Simulation summary

| Formula | Space group | Case | Method | Result |
|---|---|---|---|---|
| GaSbO4 | Cmmm | - | derived from r²SCAN, and from the RPA on the lowest face (on RPBE's orbitals, with r²SCAN's relaxation) | Griffith fracture toughness KIc from the RPA surface energy 0.612 MPa √m |
| magnesium carbodiimide | R3̄m | - | DFT-HSE06 | computed minimum direct band gap 5.92 eV |
| ordered Sr₀.₅Ca₀.₅Sn | Pmma | (001) surface plane | RPBE | Ead of H using RPBE 0.101 eV; RPBE adsorption energy of CO -0.51 eV; ΔE_H* − ΔE_CO* from RPBE 0.61 eV |
| Zr2Si | I4/mcm | interstitial N | DFT-r2SCAN | N binding energy (one added atom) 1.70 eV; effective volume of one added nitrogen atom 9.4 Å³; change in total magnetic moment of the cell on adding one N atom 0.00 μ_B |